## VNbO4 (Imm2), F substituting for O (next to 1 Nb and 2 V), 25% F
vdW-DF-cx results
total spin magnetic moment of the cell: 2.897 Bohr magnetons
largest local spin magnetic moment μ_spin: 2.288 Bohr magnetons

## Mo4S5Se3 (No. 156), bismuth dopant on a molybdenum site (site 1 of 4), substitution level 1/12
r2SCAN results
remark: doubtful
total spin magnetic moment of the cell: 0.481 Bohr magnetons
largest local spin magnetic moment μ_spin: 0.211 Bohr magnetons

## InAlO3 (C2/m), neutral In vacancy, 30-atom cell
PBE results
total spin magnetic moment of the cell: 3 Bohr magnetons
largest local spin magnetic moment μ_spin: 0.639 Bohr magnetons

## GaN, lead dopant on a gallium site, substitution level 1/18
LDA results
total spin magnetic moment of the cell: 0.906 Bohr magnetons
largest local spin magnetic moment μ_spin: 0.122 Bohr magnetons

## InScAlN3 (No. 156), oxygen dopant on a nitrogen site (next to 3 In and 3 Sc), 16.7% O-doped
rSCAN results
remark: doubtful
total spin magnetic moment of the cell: 0.330 Bohr magnetons
largest local spin magnetic moment μ_spin: 0.065 Bohr magnetons

## HfSn3O8 (C2/m), N substituting for O (site 3 of 3), 1 in 16
PBE results
total spin magnetic moment of the cell: 1 Bohr magnetons
largest local spin magnetic moment μ_spin: 0.312 Bohr magnetons

## Al2PSb (Pmm2), Pb substituting for Al (next to 3 P and 1 Sb), 1 in 12
LDA results
remark: doubtful
total spin magnetic moment of the cell: 0.000 Bohr magnetons
largest local spin magnetic moment μ_spin: 0.000 Bohr magnetons

## LiSrN (No. 131), neutral vacant nitrogen site, 24-atom simulation cell
PBE+D3 results
remark: doubtful: the moment doesn't fit the electron count, so bands are partly filled on this k-mesh
total spin magnetic moment of the cell: 0.878 Bohr magnetons
largest local spin magnetic moment μ_spin: 0.300 Bohr magnetons

## MgGe2Br6 (No. 164), antimony dopant on a germanium site, substitution level 1/8
revTPSS results
remark: doubtful: the moment doesn't fit the electron count, so bands are partly filled on this k-mesh
total spin magnetic moment of the cell: 0.750 Bohr magnetons
largest local spin magnetic moment μ_spin: 0.232 Bohr magnetons

## RhF3 (No. 167), oxygen dopant on a fluorine site, 16.7% O-doped
vdW-DF-cx results
total spin magnetic moment of the cell: 1 Bohr magnetons
largest local spin magnetic moment μ_spin: 0.434 Bohr magnetons

## wurtzite ZnSe (P63mc), Cl substituting for Se, 1 in 18
PBEsol results
remark: doubtful
total spin magnetic moment of the cell: 0.148 Bohr magnetons
largest local spin magnetic moment μ_spin: 0.006 Bohr magnetons

## tetragonal BaTiO3 (P4mm), neutral Ti vacancy, 30-atom cell
PBEsol results
total spin magnetic moment of the cell: 4 Bohr magnetons
largest local spin magnetic moment μ_spin: 0.353 Bohr magnetons

## Li2SiO3 (No. 36), neutral lithium on the silicon site, 36-atom simulation cell
PBEsol results
total spin magnetic moment of the cell: 3 Bohr magnetons
largest local spin magnetic moment μ_spin: 0.861 Bohr magnetons

## thortveitite (Sc2Si2O7) (No. 12), antimony dopant on a silicon site, substitution level 1/6
PBE results
total spin magnetic moment of the cell: 1 Bohr magnetons
largest local spin magnetic moment μ_spin: 0.202 Bohr magnetons

## gamma-Ba4Ta2O9 (No. 176), titanium dopant on a tantalum site, substitution level 1/4
r2SCAN results
total spin magnetic moment of the cell: 1 Bohr magnetons
largest local spin magnetic moment μ_spin: 0.214 Bohr magnetons

## BaSrF4 (R-3m), neutral Sr vacancy, 24-atom cell
PBE results
total spin magnetic moment of the cell: 2 Bohr magnetons
largest local spin magnetic moment μ_spin: 0.202 Bohr magnetons

## Mo2S3Se (P-3m1), I substituting for Se, 1 in 6
r2SCAN+rVV10 results
remark: doubtful
total spin magnetic moment of the cell: 0.479 Bohr magnetons
largest local spin magnetic moment μ_spin: 0.103 Bohr magnetons

## gahnite (ZnAl2O4), neutral vacant zinc site, 28-atom simulation cell
PBEsol results
total spin magnetic moment of the cell: 2 Bohr magnetons
largest local spin magnetic moment μ_spin: 0.349 Bohr magnetons

## Ni2Cu3 (No. 166), platinum dopant on a nickel site, 7.14% Pt-doped
LDA results
remark: doubtful
total spin magnetic moment of the cell: 0.006 Bohr magnetons
largest local spin magnetic moment μ_spin: 0.001 Bohr magnetons

## WMoSe3Te (No. 156), neutral tungsten on the tellurium site (next to 3 Mo), 36-atom simulation cell
rev-vdW-DF2 results
remark: doubtful: the moment doesn't fit the electron count, so bands are partly filled on this k-mesh
total spin magnetic moment of the cell: 1.241 Bohr magnetons
largest local spin magnetic moment μ_spin: 0.509 Bohr magnetons

## Hf3ZrO8 (No. 25), bismuth dopant on a hafnium site (site 1 of 2), substitution level 1/6
PBEsol results
total spin magnetic moment of the cell: 0.966 Bohr magnetons
largest local spin magnetic moment μ_spin: 0.120 Bohr magnetons

## Ba3ZrHf2O9 (No. 123), bismuth dopant on a hafnium site, substitution level 1/4
r2SCAN results
remark: doubtful: the moment doesn't fit the electron count, so bands are partly filled on this k-mesh
total spin magnetic moment of the cell: 0.750 Bohr magnetons
largest local spin magnetic moment μ_spin: 0.106 Bohr magnetons

## LaYO3 (No. 156), cadmium dopant on an yttrium site, substitution level 1/6
PBE+rVV10L results
total spin magnetic moment of the cell: 0.999 Bohr magnetons
largest local spin magnetic moment μ_spin: 0.087 Bohr magnetons

## SnSiO4 (Cmmm), N substituting for O (4-fold site), under +3% of biaxial strain in the (010) plane ({110} on the underlying tetragonal axes), 12.5% N
LDA results
total spin magnetic moment of the cell: 1 Bohr magnetons
largest local spin magnetic moment μ_spin: 0.732 Bohr magnetons

## HfZrTi2O8 (No. 25), neutral vacant oxygen site (site 5 of 8), 24-atom simulation cell
AM05 results
remark: doubtful: the moment doesn't fit the electron count, so bands are partly filled on this k-mesh
total spin magnetic moment of the cell: 0.750 Bohr magnetons
largest local spin magnetic moment μ_spin: 0.074 Bohr magnetons

## Ti3VO8 (No. 12), neutral vanadium on the titanium site (site 1 of 2), 36-atom simulation cell
HSEsol results
total spin magnetic moment of the cell: 4 Bohr magnetons
largest local spin magnetic moment μ_spin: 0.804 Bohr magnetons

## In4PAs3 (No. 156), neutral vacant arsenic site (site 2 of 3), 32-atom simulation cell
PBE results
remark: doubtful
total spin magnetic moment of the cell: 0.274 Bohr magnetons
largest local spin magnetic moment μ_spin: 0.022 Bohr magnetons

## Mg3ZnO4 (No. 221), nitrogen dopant on an oxygen site (next to 6 Mg), substitution level 1/16
PBE results
remark: doubtful: the moment doesn't fit the electron count, so bands are partly filled on this k-mesh
total spin magnetic moment of the cell: 0.889 Bohr magnetons
largest local spin magnetic moment μ_spin: 0.175 Bohr magnetons

## HfSn3S8 (No. 10), arsenic dopant on a sulfur site (site 2 of 4), 12.5% As-doped
LDA (VWN) results
remark: doubtful
total spin magnetic moment of the cell: 0.000 Bohr magnetons
largest local spin magnetic moment μ_spin: 0.000 Bohr magnetons

## Sc3InN4 (No. 123), carbon dopant on a nitrogen site (next to 1 In and 5 Sc), substitution level 1/16
LDA results
remark: doubtful: the moment doesn't fit the electron count, so bands are partly filled on this k-mesh
total spin magnetic moment of the cell: 0.651 Bohr magnetons
largest local spin magnetic moment μ_spin: 0.238 Bohr magnetons

## MgPbO2 (No. 99), neutral vacant oxygen site, 32-atom simulation cell
r2SCAN+D3(BJ) results
remark: doubtful
total spin magnetic moment of the cell: 0.222 Bohr magnetons
largest local spin magnetic moment μ_spin: 0.034 Bohr magnetons

## AlN, neutral lithium in an interstitial position, 36-atom simulation cell
PBEsol results
remark: doubtful
total spin magnetic moment of the cell: 0.048 Bohr magnetons
largest local spin magnetic moment μ_spin: 0.001 Bohr magnetons